Task: estimate the r2SCAN result for a Hf dopant on a Pb site in rocksalt lead monoselenide [No. 225] (3.7% Hf).
Answer: total spin magnetic moment of the cell 0.000 Bohr magnetons and max. atomic spin moment ms 0.000 Bohr magnetons

Task: estimate the r2SCAN result for a Co dopant on a Cu site (site 2 of 2) in enargite-type copper selenophosphate (1 in 12).
Answer: total spin magnetic moment of the cell 2 Bohr magnetons and max. atomic spin moment ms 1.858 Bohr magnetons

Task: estimate the DD-r²SCANH result for an Ag dopant on a Sn site (site 1 of 2) in BaSrSn₂Se₄ [No. 10] (1 in 8) (remark: doubtful).
Answer: total spin magnetic moment of the cell 0.000 Bohr magnetons and max. atomic spin moment ms 0.001 Bohr magnetons

Q: What does PBEsol give for a Ni dopant on an Al site in pseudobrookite-type dialuminium titanium pentaoxide (25% Ni)?
A: The total spin magnetic moment of the cell is 1 Bohr magnetons and the max. atomic spin moment ms is 0.721 Bohr magnetons.